First-principles data

Calculations on Cs₄Na₄Tl₄Bi₃Sb (No. 160) with GGA-PBEsol yield a mixing enthalpy with respect to R3m CsNaTlBi and R3m CsNaTlSb of 0.276 meV/atom.